Simulation summary

CsCuF3 in P4/mbm, #127 by EV93 → density of electronic states g(E) within roughly 0.2 eV on either side of the Fermi level 0.284 states/eV per atom, spin polarisation in the vicinity of the Fermi level 13.61 %, largest atomic spin magnetic moment 0.290 μ_B
(100)-oriented Ca2Cu3O5 surface in Cmmm, #65, 7.7 Å thick film by PBEsol → density of electronic states g(E) within roughly 0.2 eV on either side of the Fermi level 0.636 states/eV per atom
WRuCu2Al6 in Amm2, #38 by r2SCAN+SOC → density of electronic states g(E) within roughly 0.2 eV on either side of the Fermi level 0.416 states/eV per atom
(100)-oriented Ir2Zn2B surface in P4/mbm, #127, 11.3 Å thick film by r2SCAN (remark: doubtful) → density of electronic states g(E) within roughly 0.2 eV on either side of the Fermi level 0.341 states/eV per atom